[HISS] O vacancy with added N near the amorphous SiO2/amorphous InGaZnO4 interface, at a depth of 0.8 Å in amorphous InGaZnO4 from interface 1 (remark: one site in one model; a lower structure may be missing; not checked against measurements): binding energy (positive if bound) relative to a free N atom (Fermi level at the CBM of amorphous InGaZnO4) = 5.44 eV